formula  symmetry  system  theory  remark  result
rhodium metal  No. 225  free-standing (111) slab, 1.32 nm thick,, 6 atomic layers, 300 K, current along [10-1]  PBEsol on rescaled r2SCAN geometries  not checked against measurements; functionals differ widely on its moments  ballistic conductance per unit width 32.4 G₀/nm; Sharvin conductance per unit cross section GSh/A 1.92 ×10¹⁵ S/m²; per-area ballistic conductance ratio (G/A)/(G/A)_bulk 0.824; conductivity ratio σ/σ_bulk assuming equal, constant relaxation times 0.642
benzotriazole adsorbed on Si0.5Ge0.5(100)-(2×1), with one H on each dimer atom  -  coverage 0.82 per nm², intact  HSE06-D3//r2SCAN+rVV10  not checked against measurements; one random arrangement of the alloy  adsorption energy E_ads (negative = exothermic) -0.54 eV
pair of neutral Si and Lu atoms in vacuum  -  lowest electronic state found, spin-unrestricted  scalar-relativistic r2SCAN  -  mean-square total spin ⟨S²⟩ at a distance of 0.25 Å 0.77; mean-square total spin ⟨S²⟩ at a distance of 0.3 Å 0.77; mean-square total spin ⟨S²⟩ at a distance of 0.35 Å 3.76; mean-square total spin ⟨S²⟩ at a distance of 0.4 Å 3.76; mean-square total spin ⟨S²⟩ at a distance of 0.45 Å 3.76; mean-square total spin ⟨S²⟩ at a distance of 0.5 Å 3.76
diamond cubic Si  Fd-3m  interstitial Sc, charge +2, spin 1/2, about C3v symmetry  PBEsol on HSE06 geometries  -  spin population summed over all Sc atoms 0.21 electrons; spin population summed over all Si atoms 0.79 electrons
cluster of 6 Ni atoms on the clean β-Si₃N₄(0001) surface  -  lowest heaped or upright form  r2SCAN+rVV10  the surface is metastable, as it has a lower form  shortest intracluster Ni–Ni distance 2.28 angstrom; nearest-neighbor distance to a surface N atom 1.87 angstrom; Q_Bader of the cluster 1.78 e; net spin magnetisation of the cluster by Hirshfeld partitioning 5.6 μ_B; cluster–substrate binding energy excluding the relaxation of the detached cluster (positive = bound) 17.35 eV
reaction Mo((CH3)3CN)2(N(CH3)2)2(g) + 6 O2(g) → Mo(s) + 12 CO(g) + 15 H2(g) + 2 N2(g)  -  -  RPBE//rev-vdW-DF2  this method missed its lab check, putting depositions too far uphill  reaction energy (electronic) -5.48 eV; reaction free energy at 200 °C with each gas at 1 bar -23.46 eV; reaction free energy at 300 °C with each gas at 1 bar -26.45 eV; reaction free energy at 400 °C with each gas at 1 bar -29.48 eV
slab model of the orthorhombic Pca21 HfO₂ (001) surface (free-standing, 6 cation layers)  -  polar axis c, at -3% biaxial strain, with 1 × (OH⁻ added on the positive face and H⁺ added on the negative face) per 25 Å² cell  r2SCAN+rVV10  not checked against measurements  average bond length of 2-fold coordinated O at the negative polar surface 1.99 angstrom; mean net atomic charge from Bader analysis for oxygen bonded to 2 cations on the face at the negative end of the polarisation -1.25 e; average bond length of 3-fold coordinated O at the negative polar surface 2.13 angstrom; mean net atomic charge from Bader analysis for oxygen bonded to 3 cations on the face at the negative end of the polarisation -1.34 e; mean bond length ⟨d⟩ between OH and its 2 cation neighbours on the face with negative bound charge 2.15 angstrom; mean net charge from Bader analysis of OH with 2 cation neighbours on the polarisation's negative face -0.67 e
elementary step RuH(PF₂)(PF₃)* + * → Ru(PF₂)(PF₃)* + H* on Ru(0001)  -  -  harmonic transition-state theory on RPBE//rev-vdW-DF2  -  log₁₀ of the forward rate constant kf (s⁻¹) at 200 °C 11.2; log₁₀ of the forward rate constant kf (s⁻¹) at 300 °C 11.6; log₁₀ of the forward rate constant kf (s⁻¹) at 400 °C 11.9; base-10 logarithm of the per-site reverse rate constant in s⁻¹ at 300 °C and unit coverages 11.9